First-principles data

We ran r2SCAN+rVV10 on the (10-14) surface plane of rhombohedral Ca4MgTe5 [R-3m] (outermost layer Te (out of CaTe), subsurface Ca (out of CaTe), Te (out of CaTe), Ca (out of CaTe) and MgTe) and found that its specific surface energy is 0.63 J/m².
When the (110) surface of TaVO4 [C2/m] (ending in O over O and V) is calculated with r2SCAN+U, the specific surface energy is 0.97 J/m².
When the (102) surface plane of orthorhombic CSiV3 [Pnma] (outermost layer Si, subsurface V) is calculated with r²SCAN, the specific surface energy is 2.85 J/m².
We ran r²SCAN on the (10-11) surface plane of hcp Tc (outermost layer Tc, subsurface Tc) and found that its specific surface energy is 2.98 J/m².